{"formula": "unsupported 6-cation-layer (001) slab cleaved from ferroelectric o-HfO2 (Pca21)", "case": "polar axis: c, cell area: 26 Å², adsorbed H2O: 1 per face, H⁺ moved from positive to negative face: 1", "xc": "HSE06 on r²SCAN+rVV10 geometries", "remark": "this method missed its lab check; sensitive to the arrangement of H; the k-mesh can miss a band edge", "ionisation energy I from bulk Ev at the surface with positive bound charge [eV]": 7.69, "E_vac − E_VBM(bulk) at the negative polar surface [eV]": 6.40}